When a Ga atom (bonded to 4 O; 3.07 Å from the defect) at an O vacancy holding two H (charge +2; as one H on metal and a hydroxyl; the missing O was bonded to 1 Ga and 3 Zn; nearest metals Ga at 1.7 Å, Zn at 2.1 Å, Zn at 2.2 Å, Zn at 2.7 Å and Ga at 3.0 Å) in amorphous multicomponent oxide with In, Ga and Zn cations in a mole ratio of 1:3:2 is calculated with DFT-r2SCAN (remark: not checked against measurements; a learned potential made the glass; includes a lasting rearrangement of the glass; without the cell's charged background, about 0.2 eV higher per unit of positive charge; with the core hole its sign may differ), the initial-state Ga 1s binding-energy shift (relative to its element's mean in the defect-free film) is -0.12 eV and the initial-state Ga 1s binding-energy shift (relative to the same atom without the defect) is 0.09 eV.
We ran ωB97M-V/SMD//B3LYP-D4 on the aqueous cleavage of the Si-O bond of Si(OSi(OH)3)2(OH)-OSi(OH)3 (a cluster model of SiO2) by OH⁻ (explicit solvation by 3 further H2O, 1 mol dm⁻³ etchant, by an associative mechanism) (remark: this method missed its lab check) and found that its gas-phase electronic part of the Gibbs energy barrier at 25 °C is 47.2 kJ/mol, its continuum solvation part of the Gibbs energy barrier at 25 °C is 7.4 kJ/mol, its zero-point part of the Gibbs energy barrier at 25 °C is 4.8 kJ/mol, its thermal enthalpy part of the Gibbs energy barrier at 25 °C is -3.4 kJ/mol and its entropic (-TΔS) part of the Gibbs energy barrier at 25 °C is 6.7 kJ/mol.
When O vacancy near the amorphous HfO2/amorphous InGaZn4O7 interface (at a depth of 5.5 Å in amorphous InGaZn4O7 from interface 1, with 1 In and 3 Zn nearest neighbors) is calculated with DFT-HSE06 (remark: one site in one model), the net spin moment (charge state 0) is 0.00 μB and the shortest distance across the vacancy, Zn-Zn (charge state 0) is 2.79 Å.
We ran r²SCAN-D4//ωB97X-D3(BJ) on gaseous SiF2(NiPr2) (name: (diisopropylamido)difluorosilicon) (remark: not checked against measurements) and found that its vertical ionization energy is 7.69 eV, its adiabatic ionization energy is 6.79 eV, its vertical electron affinity is 0.61 eV, its adiabatic electron affinity is 1.53 eV and its anion vertical detachment energy is 2.34 eV.
When the V_Si–V_C center in 3C-SiC (3C polytype, charge +1, spin 3/2, about C3v symmetry, nucleus: Si with 4 C at 1.88 to 1.89 Å, 4.61 Å from the atom with the most spin, mean of 3 alike) is calculated with DFT-HSE06 (remark: a state with opposed spins is lower; not HSE06's ground state; the isotropic part lacks core polarization), the isotropic ²⁹Si hyperfine coupling a is -2.27 MHz and the axial ²⁹Si hyperfine coupling b (A∥ = a + 2b) is -0.43 MHz.
When the gas-phase dissociative electron attachment e⁻ + GeHI2 → GeHI + I⁻ is calculated with ωB97M-V//ωB97X-D3(BJ) (remark: not checked against measurements), the thermochemical threshold energy at 0 K is -1.62 eV.
We ran B2GP-PLYP-D3(BJ)//ωB97X-D3(BJ) on the Ta(OH) + OH dissociation channel of the isolated Ta(OH)2 molecule (remark: not checked against measurements; a ground state's spin is unsure; spin-contaminated) and found that its bond dissociation energy at 0 K is 5.95 eV.
When a Cl atom (bonded to Cl, and to Ir of the surface) of intact adsorbed Cl2 on (2×2) phase of fcc-site O on Ir(111) at 1/4 ML coverage (adsorbed at an areal density of 0.98/nm²) is calculated with r²SCAN on r²SCAN+rVV10 geometries (remark: at best metastable, as a reacted form is lower), the Bader charge of Cl (ground state) is -0.08 e, the Bader charge of Cl (with the core hole, counting its charge) is 0.14 e and the adsorbate's gain of Bader electrons with the core hole (which overstates the charge transfer) is 0.95.
When the etch step *HfBr2 + HBr(g) → *HfBr2-Br + H (on 1 O) (HBr splitting its H-Br bond; once the site has reacted with 2 HBr) on clean m-HfO2(001) (1.06 nm² supercell) is calculated with r²SCAN+rVV10 (remark: the surface is metastable, as it has a lower form), the Hf-Br distance at the transition state (a bond that the reaction forms) is 3.45 Å, the Br-H distance at the transition state (a bond that the reaction breaks) is 1.53 Å and the lower bound on the transition state's imaginary frequency is 91 cm-1.
When an O atom (neighbours Zn at 1.98 Å (which has 4 O), In at 2.10 Å (6 O), In at 2.13 Å (6 O), In at 2.51 Å (6 O); H at 2.16 Å; 2.16 Å from the defect) at interstitial H (charge 0; as H on metal; nearest metals Zn at 1.7 Å, In at 2.2 Å, Zn at 2.3 Å, In at 2.6 Å and Zn at 2.9 Å) in a-InZnO (In:Zn = 1:1) is calculated with DFT-r2SCAN (remark: a learned potential made the glass; the structure isn't a minimum in HSE06; this form is never the stable one in HSE06), the isotropic ¹⁷O hyperfine coupling is -29.0 MHz, the principal ¹⁷O hyperfine value (smallest in size) is -5.3 MHz, the principal ¹⁷O hyperfine value (middle in size) is -5.4 MHz and the principal ¹⁷O hyperfine value (largest in size) is -76.3 MHz.
When CuAu3 (Pm-3m) (r2SCAN structure) is calculated with DFT-PBEsol, the mean Fermi velocity is 10.7 ×10⁵ m/s.
When an adlayer of TiCp on N/Ti-terminated TiN(100) (supercell area of 1.07 nm²) is calculated with RPBE//rev-vdW-DF2 (remark: not checked against measurements; lies above a mixture of thinner and denser layers in rev-vdW-DF2), the mean formation energy per adsorbate (1.9 per nm², against Ti(s), CH4(g) and H2(g)) is 6.14 eV.
When C trapped at a vacancy of Ta in TaN (P-6m2) (C next to 1 N, host N displaced off the lattice sites, including the vacancy's formation, C taken from CH4 with release of H2, removed Ta referred to the pure element) is calculated with r²SCAN+rVV10 on rescaled r²SCAN geometries (remark: not checked against measurements), the solution energy (without zero-point energy) is 8.07 eV and the solution energy (with zero-point energy from r2SCAN) is 7.54 eV.
We ran transition-state theory on optB88-vdW//r²SCAN+rVV10 on the reaction N-H* + HfCp(OMe)3 → N-Hf(OMe)3* + CpH (HfCp(OMe)3 = (cyclopentadienyl)trimethoxohafnium) on a-Si3N4 surface bearing 4.3 NH2 groups and 4.3 NH groups per nm² (1.16 nm² supercell, gas pressure 10 Pa) (remark: r2SCAN+rVV10 missed its lab check on sticking probabilities; its edge-sharing tetrahedra may be unusually reactive; one patch of a glass that a learned potential made; the slab has a lower form; with estimated vibrations) and found that its log10 of the net rate per site in s⁻¹, ignoring competing reactions (150 °C) is -3.4, its log10 of the net rate per site in s⁻¹, ignoring competing reactions (250 °C) is -3.8, its log10 of the net rate per site in s⁻¹, ignoring competing reactions (350 °C) is -4.1 and its log10 of the net rate per site in s⁻¹, ignoring competing reactions (450 °C) is -4.2.
When non-polar orthorhombic (Pbcn) HfO2 with Al on 12.5% of the cation sites, Ti on 6.25% of the cation sites and compensating vacancies on 3.12% of the O sites (stress-free, one quasi-random Hf26Al4Ti2O62 cell) is calculated with r²SCAN+rVV10 (remark: not checked against measurements), the shortest edge of the pseudocubic cell is 4.860 Å, the middle edge of the pseudocubic cell is 5.128 Å and the longest edge of the pseudocubic cell is 5.584 Å.
When Sc-doped rocksalt ZnO with Sc on 4.17% of cation sites and charge-compensating cation vacancies on 2.08% (stress-free, Zn45Sc2O48 SQS supercell, one configuration) is calculated with DFT (LDA) (remark: the same calculation in HSE06 missed its lab check), the calculated band gap (counting any defect levels) is 1.18 eV.
We ran PBE0-D3(BJ)//ωB97X-D3(BJ) on the gas-phase DI channel e⁻ + B(O)H → 2e⁻ + BH⁺ + O (remark: not checked against measurements) and found that its thermochemical threshold energy at 0 K is 19.14 eV.
When the V_O–Ga_Zn center in InGaZnO4 (No. 10) (ordered-cation cell, O site, neighbours 3 In + 1 Zn, d_avg = 2.12 Å, M = 1 μB (q = +2), M = 0 μB (q = +1), metastable at q = +1) is calculated with DFT-r2SCAN (remark: one charge is never the lowest (negative U); the pair isn't bound at some charges; one vibration describes it poorly; such values missed their lab check), the Huang Rhys factor (charge +2, from the geometry of charge +1) is 42, the effective phonon energy (charge +2, along the +2/+1 configuration coordinate) is 28 meV and the effective phonon energy (charge +1, along the +2/+1 configuration coordinate) is 22 meV.
We ran PBEsol + a wind-force scattering model on the hop of a single Si impurity into an adjacent Mo vacancy in Mo (No. 229) (migration path of 2.73 Å, initial-to-final site vector (0.5, 0.5, 0.5) in crystal coordinates) (remark: the same calculation in r2SCAN missed its lab check; its sign is often wrong in transition metals) and found that its electron-wind coefficient K, the wind's effective charge times the resistivity (negative if pushed along the electron flow) (current along the jump) is 68 μΩ cm.
When the recoil ejection of SiF3 from the surface of Si(111), with one H on each top Si atom, then modified (added HF: 3.5 per nm²) (kick along the outward normal to the group SiF3 as a whole, which has 1 Si-Si bond to the surface and whose Si lies 0.93 Å below the highest atom, 1.15 nm² cell at 0 K) is calculated with RPBE on r²SCAN geometries (remark: the same calculation in r2SCAN missed its lab check on differences between elements' cohesive energies), the frozen-atom removal energy (to take neutral SiF3 far away with every atom frozen) is 2.78 eV.
We ran r²SCAN+rVV10 on the reaction Si-O + H2O → Si-OH + H-O of one molecule with one Si-O bond in Si2N2O in non-crystalline form (for one representative 1.61 Å Si–O bond, attacked Si coordinated by 3 O and 1 N, leaving O by 2 Si, Si–O–Si angle 122°) (remark: a learned potential made the glass; other bonds change too; the attacked bond doesn't fully break) and found that its zero-point correction to the reaction energy (from the free gas and the empty glass) is 0.11 eV.
When a pair of neutral S and Ba atoms in vacuum (unrestricted formalism, lowest electronic state obtained) is calculated with scalar-relativistic r²SCAN, the net number of unpaired spins (2.2 Å apart) is 0.00.
When wz-GaN with O impurities on 12.5% of anion lattice sites, compensated by vacancies on 4.17% of cation lattice sites (Ga46N42O6 supercell, zero stress) is calculated with DFT (LDA) (remark: the same calculation in r2SCAN+rVV10 missed its lab check), the optical permittivity perpendicular to c is 5.37 and the optical permittivity along c is 5.54.
When the reaction MeSO3H → O3SMe* + H* (by O-H scission, opening one of the surface's Si-O bonds; MeSO3H = methanesulfonic acid) on methylated amorphous SiO2 (a model of SiOCH), with 2.8 Si-CH3 and 1.4 OH per nm² (1.45 nm² cell) is calculated with r²SCAN+rVV10 (remark: one patch of a glass that a learned potential made; the slab may have a lower form), the H-O distance at the transition state (a bond that the reaction forms) is 0.97 Å, the O-Si distance at the transition state (a bond that the reaction forms) is 1.69 Å, the O-H distance at the transition state (a bond that the reaction breaks) is 1.88 Å, the O-Si distance at the transition state (a bond that the reaction breaks) is 2.62 Å and the lower bound on the transition state's imaginary frequency is 76 cm-1.